First-principles data

| compound | space group | case | theory | remark | result | experiment |
|---|---|---|---|---|---|---|
| YH2Cl | P6/mmm | Se_Cl center, 25% Se | TASK | doubtful | net spin moment of the cell 0.463 μB; largest spin moment on one atom 0.205 μB | - |
| Ni2PtGe4(0001) | R-3m | 16.9 Å film | r²SCAN | - | mean distance to the nearest neighbour 2.420 Å; distance between the film's outermost nuclei 14.98 Å; shortest distance between two atoms 2.312 Å | - |
| NbTaLi6O8 | Pm | - | GGA-PBEsol | - | bulk modulus 54 GPa | - |
| Zn3CdS2Se2 | Amm2 | As_S center (next to 2 Cd and 2 Zn), 12.5% As | r²SCAN | - | computed widest gap near the Fermi level 1.268 eV; computed gap between filled and empty levels 0.000 eV | - |
| SnS(001) | P4/nmm | 17.2 Å film | LDA | - | computed smallest direct gap 0.741 eV | bulk SnS (orthorhombic, Pnma): smallest direct gap = 1.3 eV (bulk) |
| IrCs2ClBr5 | I4mm | - | AM05 | - | density of states within about 0.4 eV of the Fermi level 0.686 states/eV per atom | - |
| InSc2N3 | Pmmm | Sc_In^× center, 48-atom cell, from the pure elements | PET-OMat-S (machine-learned potential) | - | formation energy -4.69 eV | - |
| Hf2ZrNi4Si4 | C2/m | neutral Ni vacancy, 33-atom cell, from the pure elements | r²SCAN | - | formation energy 2.14 eV | - |
| As2OS2 | P1 | - | LDA | - | hole mass (harmonic mean over directions) 0.689 m_e | - |
| Cd3SnS2Se2 | Pmm2 | - | PET-OMat-S (machine-learned potential) | - | volume 23.2 Å³/atom | - |
| CuRh3(11-20) | R-3m | 13.3 Å film | vdW-DF-C09 | doubtful: it includes the strain energy of another functional's geometry | surface energy 2.97 J/m2 | - |
| Ni3Mn | P63/mmc | Co_Mn center, 1 in 6 | HSE06 | doubtful: the cells may be in different spin or electronic states, so their differences needn't come from the stated change | density of states within about 0.4 eV of the Fermi level 0.274 states/eV per atom; spin polarisation near the Fermi level -29.89 %; net spin moment of the cell 36.85 μB; largest spin moment on one atom 4.053 μB | - |
| AlMg3B8 | P6/mmm | H_i^× center, 48-atom cell, from the pure elements | optB88-vdW | doubtful: it includes the strain energy of another functional's geometry | formation energy 0.86 eV | - |
| FeZrSb(11-20) | P63mc | 10.8 Å film | r²SCAN | - | surface energy 1.33 J/m2 | - |
| Mg2CdZn2Se5 | P1 | neutral Zn-on-Se antisite (next to 1 Cd and 3 Mg), 30-atom cell | r²SCAN | - | largest spin moment on one atom 0.284 μB | - |
| Rh2NbCa(110) | P4/mmm | 11.1 Å film | r²SCAN | - | surface energy 1.36 J/m2 | - |
| ZnCu2GeTeSe3 | P1 | - | GGA-PBEsol | - | formation energy -0.28 eV/atom | - |
| In2Ga2Al3Sb7 | P1 | neutral In vacancy (site 1 of 2), 28-atom cell | HSE06 | - | computed widest gap near the Fermi level 0.782 eV; computed gap between filled and empty levels 0.000 eV | - |
| Ag2Cu | P4/nmm | (100) surface, 9.9 Å film | HSE06 | - | density of states within about 0.2 eV of the Fermi level 0.212 states/eV per atom | - |
| Al2NiPtCo2(110) | P4mm | 3.9 Å film | r²SCAN | - | mean distance to the nearest neighbour 2.448 Å; distance between the film's outermost nuclei 2.409 Å; shortest distance between two atoms 2.357 Å | - |
| NiHf4Ge4 | C2/m | - | HSE06 | - | density of states within about 0.2 eV of the Fermi level 0.383 states/eV per atom | - |
| CV2 | P-3m1 | Au substituting for V, 1 in 18 | r²SCAN | - | density of states within about 0.4 eV of the Fermi level 0.514 states/eV per atom | - |
| Ru2Ir3Cr | Amm2 | - | LAK | - | density of states within about 0.4 eV of the Fermi level 0.756 states/eV per atom | - |
| In3Zn8Ca3 | C2/m | - | HSE06 | - | density of states within about 0.4 eV of the Fermi level 0.318 states/eV per atom | - |
| Cd2HgZn2S5 | Cm | (010) surface, 7.9 Å film | SevenNet-0 (machine-learned potential) | - | surface energy 0.32 J/m2 | - |
| B20 AlPt | - | Ta_Pt center, 1 in 32 | OFR2 | - | density of states within about 0.4 eV of the Fermi level 0.235 states/eV per atom | - |
| VSe2H | R3m | 2D form, 1 layer | LDA | - | electron affinity 4.56 eV | - |
| Pt9Pd2Sb | P4/mmm | neutral Pd-on-Pt antisite (site 4 of 4), 24-atom cell, from the pure elements | r²SCAN | - | formation energy -0.24 eV | - |
| BiGaIn6 | P4/mmm | Mg_In center (next to 4 Ga and 8 In), 1 in 24 | r²SCAN | - | substitution energy -0.27 eV | - |
| Nb3Pd2 | I4/mmm | neutral O interstitial, 25-atom cell, Pd-rich | SevenNet-l3i5 (machine-learned potential) | - | formation energy -0.95 eV | - |
| Zn3Au2Cu16Pt3 | C2 | far pair | r2SCAN-L | - | density of states within about 0.4 eV of the Fermi level 0.335 states/eV per atom | - |
| SrKSb | P63/mmc | - | PET-OMat-S (machine-learned potential) | - | volume 36.1 Å³/atom | - |